Calculated properties

With rVV10, we obtain for VBN$_{2}$ (space group No. 187) (remark: not the ground state) a DOS at the Fermi level of 0.513 states/eV per atom, a Fermi-surface average of v$_{F}$ of 2.783 10⁵ m/s and an electron spin polarization in an energy window around E$_{F}$ of 35.16 %.

With LDA, we obtain for Ag2GaVTe4 (space group I-4) (+2% uniaxial strain along [001]) an average volume per atom of 29 Å^3/atom.

With HSE06@PBE, we obtain for beta-Ge$_{3}$N$_{4}$ (space group No. 176) ((0001)-plane biaxial strain: +1.2%) a calculated VBM–CBM gap of 3.1 eV.

Calculations on BiSbTe$_{3}$ (space group No. 11) with PBE+D3(BJ) yield a lattice parameter a of 7.498 Å, a b of 4.328 Å, a unit-cell parameter c of 10.34 Å, a crystallographic density D$_{x}$ of 7.279 g cm⁻³ and a mean distance to the closest neighbouring atom of 3.034 Å.

Calculations on Pb2ZrTiO6 (space group P4mm) (-2% biaxial strain in the (001) plane) with GGA-PBE yield an average volume per atom of 15 Å^3/atom.

Calculations on Sr2HfNbO6 (space group P4/mmm) with GGA-PBEsol yield a lattice parameter a of 4.053 Å, a unit-cell parameter c of 8.133 Å, a crystallographic density D$_{x}$ of 6.744 g cm⁻³ and a mean distance to the closest neighbouring atom of 2.190 Å.

Calculations on In3GaSe3S (space group P3m1) (+0.5% biaxial strain in the (0001) plane) with PBE+D3(BJ) yield a hole effective mass (harmonic mean over directions) of 0.130 m_0, an elastic strain energy of 0.338 meV per atom and a mean in-plane stress σ$_{∥}$ (positive = tensile) of 0.413 GPa.

Calculations on lithium formate monohydrate (LiCH$_{3}$O$_{3}$) with r2SCAN+D4 yield an average volume per atom of 9 Å^3/atom.

With GGA-PBE, we obtain for NbNiSi (space group No. 216) ((111)-plane biaxial strain: -2.25%) a density of electronic states g(E) within roughly 0.2 eV on either side of the Fermi level of 0.936 states/eV per atom, a Fermi-surface average of v$_{F}$ of 3.075 10⁵ m/s, an elastic strain energy of 13.79 meV per atom and a mean in-plane stress σ$_{∥}$ (positive = tensile) of -6.347 GPa.

Calculations on PdReS$_{4}$ (space group No. 74) with r2SCAN+rVV10 yield a calculated VBM–CBM gap of 0.0 eV.

With GGA-PBEsol, we obtain for Ba$_{2}$Mn$_{2}$As$_{2}$O (space group No. 194) (remark: not the ground state) an isotropic aggregate V$_{S}$ of 2.369 km s⁻¹ and a Debye temperature (elastic) of 275.4 K.

With GGA-PBE, we obtain for a two-dimensional (2D) nanosheet of Hf$_{4}$SeS$_{3}$Te$_{4}$ (remark: doubtful) an electron work function of 4.7 eV.

Calculations on GeZr$_{2}$SiO$_{8}$ (space group No. 65) (ordered Cmm2 structure with 80% unlike-atom pairs) with r²SCAN yield a crystallographic density D$_{x}$ of 5.321 g cm⁻³ and a mean distance to the closest neighbouring atom of 1.871 Å.

Calculations on Zn$_{4}$S$_{2}$SeTe (space group No. 160) with Stillinger-Weber (force field) (remark: without LO-TO splitting) yield a highest-frequency Γ mode without LO–TO splitting of 446 cm^-1.

Calculations on Nb$_{5}$Mn$_{4}$P$_{4}$ (space group No. 87) with GGA-PBE yield an enthalpy of formation of -0.8 eV atom⁻¹.

With AM05, we obtain for Hg$_{2}$SeTe (space group No. 156) an average volume per atom of 33 Å^3/atom.

Calculations on ZrHf$_{3}$Si$_{4}$ (space group No. 25) (lattice fixed to that of ZrTa$_{3}$Si$_{4}$) with GGA-PBE (remark: doubtful) yield a density of electronic states g(E) within roughly 0.2 eV on either side of the Fermi level of 0.575 states/eV per atom.

Calculations on La$_{2}$CoSnO$_{6}$ (space group No. 225) (at a pressure of 10 GPa) with GGA-PBEsol yield a magnetization M of 0.0 Bohr magnetons per atom.

Calculations on LN-type ZnSnO$_{3}$ with GGA-PBE yield an enthalpy of formation of -1.4 eV atom⁻¹.

Calculations on Ti2IrPdSi4 (space group Pm) (-1.5% biaxial strain in the (001) plane) with r²SCAN yield a lattice parameter a of 4.703 Å, a b of 3.838 Å, a unit-cell parameter c of 6.506 Å, a crystallographic density D$_{x}$ of 7.279 g cm⁻³, a mean distance to the closest neighbouring atom of 2.445 Å and a shortest Si–neighbor distance in the first coordination shell of 2.383 Å.

Calculations on CuMnP (space group No. 129) with GGA-PBE yield an average volume per atom of 13 Å^3/atom.

With PBE+D3(BJ), we obtain for TaMoS$_{2}$Se$_{2}$ (space group No. 156) ([1$\bar{1}$00]–[11$\bar{2}$0] shear strain: +1.5%) a density of electronic states g(E) within roughly 0.2 eV on either side of the Fermi level of 0.432 states/eV per atom, an elastic strain energy of 0.953 meV per atom and a shear stress component of 1.036 GPa.

Calculations on double perovskite Ba$_{2}$NiMoO$_{6}$ (space group No. 225) with PBE+U yield a calculated VBM–CBM gap of 2.1 eV.

With LDA, we obtain for YAlO3 (space group R-3c) (at 4 GPa) a calculated direct band gap of 5.041 eV.

Calculations on In4TeSeS2 (space group P3m1) with LAK yield a hole effective mass (harmonic mean over directions) of 0.369 m_0.

With SCAN, we obtain for GeZrO$_{4}$ (space group No. 65) (-1% [010] uniaxial strain) a calculated VBM–CBM gap of 1.9 eV.

Calculations on SnGeO$_{4}$ (space group No. 65) ([010]–[001] shear strain: +2.25%) with GLLB-SC yield a calculated direct band gap of 2.418 eV.

Calculations on a sheet of CdI2 (+2% biaxial strain in its plane) with HSEsol yield a calculated VBM–CBM gap of 3.5 eV.

With GGA-PBEsol, we obtain for HfTiO$_{4}$ (space group No. 125) (Pban symmetry before relaxation) a structural energy difference relative to the P4/nbm form of 0.000 meV per atom.

Calculations on GaAlN2 (space group P3m1) (-1.5% biaxial strain in the (0001) plane) with PET-OMat-S (machine-learned potential) yield an elastic strain energy of 6.956 meV per atom and a mean in-plane stress σ$_{∥}$ (positive = tensile) of -6.827 GPa.

With PET-OMat-S (machine-learned potential), we obtain for PbSi$_{3}$CGe$_{3}$ (space group No. 160) (remark: without LO-TO splitting) a highest-frequency Γ mode without LO–TO splitting of 558 cm^-1.

With r²SCAN, we obtain for SrCo$_{2}$As$_{2}$ (space group No. 139) a density of electronic states g(E) within roughly 0.2 eV on either side of the Fermi level of 0.552 states/eV per atom, an electron spin polarization in an energy window around E$_{F}$ of 20.73 % and a maximum local spin moment of 0.698 Bohr magnetons.